First-principles data

With r2SCAN+rVV10, we obtain for C<sub>26</sub>H<sub>24</sub>Br<sub>2</sub>CoN<sub>4</sub>O<sub>8</sub> (space group P-1, #2) a mean local plus induced spin moment per Co atom of 3 Bohr magnetons.
Calculations on MgVRh<sub>2</sub> (space group P4/mmm, #123) with r²SCAN (remark: With all its spins parallel, the crystal lies 6.9 meV per spin above this order in r2SCAN, which is far more than in the model. So its spins don't follow the model, and none of these values can be relied on) yield a mean local plus induced spin moment per V atom of 1.13 Bohr magnetons.
Calculations on TiVO<sub>3</sub> (space group R3c, #161) with r²SCAN yield a mean local plus induced spin moment per V atom of 2.61 Bohr magnetons.
Calculations on layered perovskite distrontium ruthenate with r²SCAN yield a mean local plus induced spin moment per Ru atom of 1.99 Bohr magnetons.
With r2SCAN+U+rVV10, we obtain for NaTlMnCl<sub>4</sub> (space group P2<sub>1</sub>/m, #11) a mean local plus induced spin moment per Mn atom of 5 Bohr magnetons.
With r²SCAN, we obtain for K<sub>4</sub>OsO<sub>4</sub> (space group I4/m, #87) a mean local plus induced spin moment per Os atom of 2 Bohr magnetons.
Calculations on MnSn2S3 (space group Pnma) with r²SCAN yield a mean local plus induced spin moment per Mn atom of 4.89 Bohr magnetons.
With r2SCAN+U+rVV10, we obtain for CuCoBr4 (space group I-4) a mean local plus induced spin moment per Cu atom of 1 Bohr magnetons and a mean local plus induced spin moment per Co atom of 3 Bohr magnetons.
Calculations on NbCo<sub>2</sub>Ru (space group P4/mmm, #123) with r²SCAN (remark: With all its spins parallel, the crystal lies 62 meV per spin above this order in r2SCAN, which is far less than in the model. So its spins don't follow the model, and none of these values can be relied on) yield a mean local plus induced spin moment per Co atom of 1.31 Bohr magnetons.
Calculations on NiCo3O8 (space group R-3m) with r2SCAN+U+rVV10 yield a mean local plus induced spin moment per Co atom of 1 Bohr magnetons.
Calculations on CrTiSbO<sub>6</sub> (space group P4<sub>2</sub>nm, #102) with r2SCAN+U yield a mean local plus induced spin moment per Cr atom of 3 Bohr magnetons.
Calculations on Li2EuGeSeS3 (space group Cm) with r2SCAN+U yield a mean local plus induced spin moment per Eu atom of 6.99 Bohr magnetons.
Calculations on Na<sub>2</sub>CuPt<sub>2</sub>O<sub>6</sub> (space group C2/m, #12) with r2SCAN+U yield a mean local plus induced spin moment per Cu atom of 1 Bohr magnetons.
Calculations on Ti2Zn3 (space group I4/mmm) with r²SCAN yield a mean local plus induced spin moment per Ti atom of 0.92 Bohr magnetons.
With r2SCAN+U, we obtain for Mg<sub>2</sub>SnVO<sub>6</sub> (space group P1, #1) a mean local plus induced spin moment per V atom of 1 Bohr magnetons.
Calculations on NaSm2IrO6 (space group P21/c) with r²SCAN yield a mean local plus induced spin moment per Ir atom of 2 Bohr magnetons.